{"compound": "4H-SiC", "space_group": "P63mc", "system": "P on C's site next to interstitial O, in its lowest form at each charge", "method": "r2SCAN meta-GGA", "remark": "not checked against measurements", "relaxation volume ΔV_rel of the -1 charge state, Fermi energy at the valence band edge [Å³]": 22.3, "Ω_rel for q = -1 with EF at the conduction-band minimum [Å³]": 21.9, "strain derivative of the defect formation energy, dE_f/dε, for biaxial tension in the (001) plane, q = -1, EF at the VBM [meV/%]": -529, "dE_f/dε for uniaxial stress ∥ [100] (ε > 0 in tension, q = -1, EF = E_VBM, min. over orientations) [meV/%]": -216, "upper limit over orientations of the formation energy vs. tensile strain slope, uniaxial stress along [100], charge -1, Fermi energy at the valence band edge [meV/%]": -203}
{"compound": "polar dissociation of an isolated Be(OH)₂ molecule to Be(OH)⁺ and OH⁻ by electron impact", "method": "B2GP-PLYP-D3(BJ)//ωB97X-D3(BJ)", "remark": "not checked against measurements", "0 K thermochemical threshold energy [eV]": 12.35}
{"compound": "MoOCl₃(ads) → MoCl₃(ads) + O(ads) on Si-terminated tetragonal MoSi₂(112)", "method": "harmonic transition-state theory on optB88-vdW//rev-vdW-DF2", "remark": "the same calculation in rev-vdW-DF2 missed its lab check on barriers; the saddle has no imaginary mode on a rigid slab; it probably has a faster way to split", "log₁₀ of the forward rate constant kf (s⁻¹) at 200 °C": 9.0, "log₁₀ of the forward rate constant kf (s⁻¹) at 300 °C": 9.6, "log₁₀ of the forward rate constant kf (s⁻¹) at 400 °C": 10.1, "log₁₀(k_−1/s⁻¹), reverse step, per site with θ = 1 for each reacting adsorbate, T = 300 °C": 0.0, "log10 of the fraction of gas-phase collisions with the surface that lead to reaction at 300 °C": 0.0}
{"compound": "oxygen vacancy with adjacent nitrogen substitution (2 N for 2 O) close to the interface of amorphous SiO₂ on amorphous InGaZnO₄ (model 2)", "system": "0.4 Å into the a-SiO₂ from interface 1", "method": "TASK", "remark": "one site in one model; one charge is only metastable; includes a wider rearrangement of the stack; the same calculation in HSE06 missed its lab check", "thermodynamic charge-state transition energy (0/-1) measured from the valence band top of amorphous InGaZnO₄ [eV]": 3.92, "thermodynamic charge-state transition energy (0/-2) measured from the valence band top of amorphous InGaZnO₄ [eV]": 2.87}
{"compound": "a-SiCN:H (39 at.% H, Si₃₆N₂₂C₂₈H₅₄)", "system": "reaction Si-C + CH3OH → Si-OCH3 + H-C of one molecule with one Si-C bond, one site chosen for a low-lying product: 1.89 Å bond, attacked Si with 1 H, 1 N and 2 C neighbors, leaving C with 1 H and 3 Si neighbors, angles to the bond 90°, 110° and 146°", "method": "r2SCAN+rVV10", "remark": "not checked against measurements; the glass is a bond-switching model", "E(pre-reaction complex) − E(empty glass) − E(free molecule) [eV]": -0.59}
{"compound": "isolated neutral H–Ar atom pair", "system": "energy: CM frame, scattering: classical, potential: repulsive part, state: lowest found", "method": "scalar-relativistic MP2", "remark": "not checked against measurements", "diffusion cross section at 100 eV [Å²]": 0.794, "diffusion cross section at 300 eV [Å²]": 0.326, "diffusion cross section at 1000 eV [Å²]": 0.0903, "diffusion cross section at 3000 eV [Å²]": 0.0234}
{"compound": "amorphous In-Ga-Zn-O (In:Ga:Zn = 2:1:2)", "system": "Ga atom (bonded to 4 O; 3.49 Å from the defect) at an O vacancy (charge 0; the missing O was bonded to 3 In and 1 Ga; nearest metals Ga at 1.8 Å, In at 2.0 Å, In at 2.4 Å, In at 2.5 Å and Ga at 3.5 Å)", "method": "HSE06 on r2SCAN geometries", "remark": "such values missed their lab check; a learned potential made the glass", "C_Q (e²qQ/h) of ⁷¹Ga [MHz]": -22.9}
{"compound": "the reaction CH2CHC* → CHCHC* + H* on Mo(321)", "method": "RPBE//rev-vdW-DF2", "intrinsic activation energy of the surface step, from the adsorbed reactant [eV]": 0.62}
{"compound": "cluster of 2 Ru atoms on a MoS₂ monolayer", "system": "best structure from the search, no reaction with the substrate", "method": "HSE06+D3(BJ)//r2SCAN+rVV10", "remark": "the same calculation in r2SCAN+rVV10 missed its lab check; a much lower form may have been missed; rests on an intact structure that is metastable against reacting with the surface", "binding energy per atom relative to isolated adatoms (positive = bound) [eV]": 0.27, "binding energy of one atom to the rest of the adsorbed cluster, relative to an isolated adatom (positive if bound) [eV]": 0.53, "average energy per atom needed to remove all atoms of the cluster from the surface to vacuum as free atoms [eV]": 2.97}
{"compound": "MnCl2(10-14)", "system": "top Mn atom (originally bonded to 5 Cl) carrying 1 TMEDA (TMEDA = tetramethylethylenediamine), 1.58 nm² cell", "method": "r2SCAN+rVV10", "net Bader charge on the Mn atom [e]": 1.43, "total Bader charge of the ligands [e]": 0.12, "outward relaxation of the Mn atom [Å]": 0.39, "shortest manganese–surface bond length [Å]": 2.45, "number of bonds still linking the Mn atom to the surface": 5}
{"compound": "hydrogen interstitial (H_i) in a-In-Ga-Zn-O with In:Ga:Zn = 1:4:1", "system": "simulation cell of 174 atoms, sample ID 8, Fermi level at the conduction band bottom, energies vs. ½H₂", "method": "HISS", "remark": "a learned potential made the glass; not checked against measurements; includes a lasting rearrangement of the glass", "formation energy E_f at the most favorable site for OH with two neighboring trapped electrons at charge -1 [eV]": -0.62}
{"compound": "Mo(CO)₆/α-quartz SiO₂(0001) (bare, Si–O–Si-terminated)", "system": "adsorbed as the whole molecule, 0.70 per square nanometre", "method": "r2SCAN+rVV10", "energy cost of deforming the surface to its adsorbed geometry [eV]": 0.00, "distortion energy of the adsorbate, E_dist,ads [eV]": 0.01, "interaction energy between the distorted adsorbate and distorted surface [eV]": -0.38, "non-local van der Waals contribution to the adsorption energy [eV]": -0.32}
{"compound": "gas-phase reaction Mo(cyclo[CH2CHCHCHCHCHCH])(CO)2 + SiH3OH → MoH(cyclo[CH2CHCHCHCHCHCH])(OSiH3)(CO)2", "system": "second reactant: a molecular model of a lone silanol, in its smallest model; surface modeled: silica", "method": "ωB97M-V//ωB97X-D3(BJ)", "remark": "not checked against measurements", "298 K reaction enthalpy [kJ/mol]": -80.3, "ΔG of reaction at 100 °C and 1 bar [kJ/mol]": -15.9, "ΔG of reaction at 200 °C and 1 bar [kJ/mol]": 2.2, "ΔG of reaction at 300 °C and 1 bar [kJ/mol]": 20.2, "ΔG of reaction at 400 °C and 1 bar [kJ/mol]": 38.1}
{"compound": "(CH₃)₂NNH₂* decomposition to CH₃N(CH₂)NH₂* + H* over Ru(0001) in the presence of coadsorbed ethylcyclopentadienyl (EtCp) at 1.9 nm⁻²", "system": "simulation cell of 1.59 nm² in the surface plane", "method": "optB88-vdW//rev-vdW-DF2", "remark": "the same calculation in rev-vdW-DF2 missed its lab check on clean surfaces' barriers; the clean surface's cell may differ in width", "ETS(covered) − ETS(clean), both relative to the gas phase [eV]": 0.73}
{"compound": "gas-phase ion-pair formation e⁻ + Bi(OMe) → Bi⁺ + OCH3⁻ + e⁻", "method": "ωB97M-V//ωB97X-D3(BJ)", "remark": "not checked against measurements; an atom's spin-orbit lowering may be too small", "0 K thermochemical threshold energy [eV]": 7.92}
{"compound": "amorphous InGaZnO4 of low density (4.75 g/cm³)", "system": "O atom (bonded to 1 In and 2 Ga; 2.96 Å from the defect) at an O vacancy holding one H (charge -1; as H on metal; the missing O was bonded to 1 In, 2 Ga and 1 Zn; nearest metals Ga at 1.9 Å, Ga at 2.2 Å, In at 2.3 Å, Ga at 2.9 Å and Zn at 3.0 Å)", "method": "HSE06 on r2SCAN geometries", "remark": "such values missed their lab check; a learned potential made the glass; metals trap two of the electrons, and in HSE06 such forms are almost never as stable as charge +1", "C_Q(¹⁷O) [MHz]": 5.95}